Within PET-OMat corrected by r2SCAN, by classical dynamics, NaEr(PO4)F [C2/m] (remark: an upper limit) is found to have a log₁₀ of the sodium self-diffusion coefficient (or its upper limit) from molecular dynamics with a DFT-corrected interatomic potential at 600 K with 2% of Na sites vacant of -7.53 cm²/s and a log₁₀ of the 600 K Na ionic conductivity σ (Na vacancy fraction 2%, may be an upper limit) of -3.03 log₁₀ of S/cm. monoclinic CaI₅La [P2/m] was studied in DFT-HSE06, where its calculated smallest valence-to-conduction band separation at the same k-point equals 2.59 eV. Within r2SCAN+rVV10, the (0001) surface plane of rhombohedral Ag₂BiO₆Ta [R-3] is found to have a surface energy of 0.90 J/m^2. RhOF [P21/c] was studied in DFT-r2SCAN, where its formation enthalpy equals -1.26 eV per atom. monoclinic BiCu₃Se₄Tl₂ [P2₁/m] (element: Cu, temperature: 600, vacancies: 0) was studied in PET-MAD, by classical dynamics, where its log₁₀ Dtr of Cu in the defect-free crystal at 600 K (uMLIP-MD, value or upper bound) equals -5.02 cm²/s, its log10 of the Cu-ion conductivity (or its upper bound) at 600 K in the defect-free crystal from MD with a universal machine-learning potential equals -0.17 S/cm and its activation energy for Cu diffusion in the perfect crystal from MD with a universal potential equals 0.12 eV. Within DFT-PBE, B2 IrAl [Pm-3m] is found to have a density ρ of 13.27 g/cm^3, a decomposition energy (negative if stable) of -293 meV per atom, a crystal binding energy relative to isolated atoms of 6.31 eV per atom and a density of states at the Fermi energy of 0.21 per eV per atom. Experiment gives IrAl (Pm-3m) a density of 13.709 g/cm³ (X-ray). Within our DFT code (PBEsol), AlN: AlN with 1 C and 2 O added, and 2 N removed, in charge state −2, structure 93e3a3 is found to have an E − E_initial of -1.34 eV. orthorhombic CdO₄Rb₂Si [C222₁] was studied in DFT-r2SCAN, where its density ρ equals 4.49 g/cm^3, its decomposition energy (negative if stable) equals 24 meV per atom and its crystal binding energy relative to isolated atoms equals 4.50 eV per atom. Within DFT-r2SCAN, hexagonal GaNi₃Sb [P-6m2] is found to have an incompressibility of 159 GPa. Within r2SCAN+rVV10, sulvanite-type Cu3TaS4 [P-43m] is found to have a density ρ of 5.13 g/cm^3, a decomposition energy (negative if stable) of -39 meV per atom and a crystal binding energy relative to isolated atoms of 4.83 eV per atom. LiAs4O6I [P6/mmm] was studied in r2SCAN+rVV10, where its volume equals 17.6 Å^3/atom. orthorhombic Fe₅Ga₂Ge₃Mn₄ [Cmmm] was studied in DFT-r2SCAN, where its density ρ equals 7.68 g/cm^3, its decomposition energy (negative if stable) equals 52 meV per atom, its crystal binding energy relative to isolated atoms equals 3.94 eV per atom and its density of states at the Fermi energy equals 0.51 per eV per atom. HfO2: monoclinic HfO2 with 1 C, 1 F and 3 H added, and 1 O removed, structure cc5368 was studied in our DFT code (PBEsol), where its E − E_initial equals -2.69 eV. Within DFT-r2SCAN, hexagonal B₄Ir₃Ru₅ [P-6m2] is found to have a volume of 11.4 Å^3/atom. SiO2: α-quartz with 2 O removed, structure a046f6 was studied in our DFT code (PBEsol), where its E − E_initial equals 0.26 eV. Within DFT-PBE, the (10-12) surface plane of hexagonal BaCuP [P6₃/mmc] is found to have a surface energy of 0.55 J/m^2. Within DFT-r2SCAN, cubic LuPt₂Y [Fm-3m] (without spin polarization) is found to have a density ρ of 13.30 g/cm^3, a crystal binding energy relative to isolated atoms of 6.25 eV per atom and a density of states at the Fermi energy of 0.493 per eV per atom. LuNiGa5 [P4/mmm] was studied in DFT-r2SCAN, where its density ρ equals 8.34 g/cm^3, its decomposition energy (negative if stable) equals -6 meV per atom, its crystal binding energy relative to isolated atoms equals 3.77 eV per atom and its density of states at the Fermi energy equals 0.36 per eV per atom. rhombohedral CsLuS₂ [R-3m] was studied in r2SCAN+rVV10, where its volume equals 27.3 Å^3/atom. SnO:K ([K] = 10^17 cm⁻³, growth temperature 300 °C, anion share 0) was studied in VASP (PBEsol with hybrid band edges), where its acceptor level EA equals 0.0606 eV. Within our DFT code (PBEsol), Cu: the Cu(111) surface with 2 Si and 2 H added, structure d6472e is found to have an E − E_initial of -0.49 eV. Within DFT-r2SCAN, the (1 0 1) surface plane of orthorhombic LaMgSn [Pnma] is found to have a WF of 2.86 eV. Within r2SCAN+rVV10, Au2Al [Fm-3m] is found to have a density ρ of 12.86 g/cm^3, a decomposition energy (negative if stable) of 42 meV per atom, a crystal binding energy relative to isolated atoms of 4.06 eV per atom and a density of states at the Fermi energy of 0.32 per eV per atom. trigonal HfSeTe [P3m1] was studied in optB86b-vdW, where its magnetic moment equals 0.00 μ_B/atom. orthorhombic CaGe₃Th [Immm] was studied in DFT-r2SCAN, where its density ρ equals 6.82 g/cm^3, its decomposition energy (negative if stable) equals 7 meV per atom, its crystal binding energy relative to isolated atoms equals 4.63 eV per atom and its density of states at the Fermi energy equals 0.19 per eV per atom. Within DFT-PBE, VIr3 [Pm-3m] is found to have a formation enthalpy of -0.49 eV per atom. Within DFT-r2SCAN, tetragonal AlBaP₂Rh₃ [P4/nmm] is found to have a formation enthalpy of -1.08 eV per atom. Within DFT-r2SCAN, tetragonal CuGePTh [P4/nmm] is found to have a calculated bandgap energy of 0.00 eV. TlCu4Se3 [Pnnm] was studied in DFT-r2SCAN, where its magnetic moment equals 0.00 μ_B/atom. Within DFT-r2SCAN, tetragonal Be₂O₄Si [I-42d] is found to have a high-frequency dielectric constant ε∞ (r2SCAN) of 2.93. cubic Pt₃U [Pm-3m] was studied in DFT-r2SCAN, where its largest atom-resolved magnetic moment equals 2.00 Bohr magnetons, its magnetization equals 0.35 T, its absolute value of the spin polarization at EF equals 93 % and its FM stabilisation energy against the most favourable competing order equals 17 meV per magnetic atom. In experiments on Pt3U (phase not stated), the ordered moment is 0.02 μB (for U, weak antiferromagnetic order, low temperature). Within r2SCAN+rVV10, orthorhombic F₆Na₂Pb [Immm] is found to have a DOS effective mass of electrons mde of 0.79 m0, a smallest principal value of the conduction-band effective mass tensor of 0.75 m0, a maximum directional electron effective mass of 0.88 m0, an energy of the next band above the CBM at the same k-point, relative to the CBM of 5.00 eV, a density of states effective mass of holes mdh of 7.23 m0 and a smallest principal effective mass of holes of 2.37 m0.